| Compound | Case | Method | Calculated minimum vertical band gap [eV] |
|---|---|---|---|
| PbTe | sheet | WC | 1.047 |